DFT results

According to r2SCAN, orthorhombic ordered Mg0.25Cd0.75O in Amm2 has a length of lattice vector a of 3.513 Å, a b of 8.686 Å, a unit-cell parameter c of 8.318 Å, a ρ of 5.568 g cm⁻³, an average nearest-neighbour interatomic distance of 2.076 Å and a minimum distance between any two atoms of 1.986 Å.
According to PET-OMat-S (machine-learned potential), CoAl2 in P-3m1 has a shear modulus (VRH average) of 51.42 GPa, a Young's modulus (Voigt–Reuss–Hill average) of 134.4 GPa, a C11 of 180.1 GPa, a C12 of 102.7 GPa, a C13 of 52.00 GPa and a C33 of 272.5 GPa.
At the r2SCAN level, monoclinic ordered Hf0.5Zr0.5O2(100) surface in P2_1 (15.3 Å slab) shows a valence band maximum below the vacuum level of 7.5 eV.
According to r2SCANh, Si2SnGe in Cm (remark: doubtful: it includes the strain energy of another functional's geometry) has a SiSn–SiGe mixing energy (P63mc endmembers as reference) of 20.70 meV/atom.
According to PBE, the (001) surface of monoclinic YTaO4 (yttrium orthotantalate) in P2_1/c (11.3 Å slab) has an average nearest-neighbour interatomic distance of 1.979 Å, a z_max − z_min of the slab's atomic positions of 10.47 Å and a minimum distance between any two atoms of 1.858 Å.
According to HSE06, rhombohedral Be3ZnS2Se2(11-20) surface in R3m (9.0 Å slab) has a computed lowest direct band-gap energy E_dir of 3.493 eV.
At the PET-OMAD-S+D3(BJ) (machine-learned potential) level, chalcopyrite ZnSiAs2 in I-42d shows a ΔHf of -0.1 eV atom⁻¹. Measurements on ZnSiAs2 (I-42d) find a formation enthalpy of -92.9 kJ/mol.
At the r2SCAN level, rhombohedral ordered MgS0.5Se0.5(11-20) surface in R3m (6.1 Å slab) shows an electron affinity χ of 2.8 eV.
At the r2SCAN level, P incorporated on the O sublattice (1-fold site) in tetragonal Pb2CuTeO6 in I4/m (substitution level 1/30) shows a ΔE_sub of 4.6 eV.
At the LDA level, monoclinic Mo3SeS5 in Cm shows a mean atomic volume of 17 Å³ per atom.
According to rev-vdW-DF2, a sheet of rhombohedral graphite (C) in R-3m (5 layers) has a min. optical phonon freq. at Γ (imag. as negative) of 16.49 cm-1.
According to HSE06, InN in F-43m has a computed band gap of 0.5 eV. As measured, it has a band gap of 0.61 eV (zincblende, direct).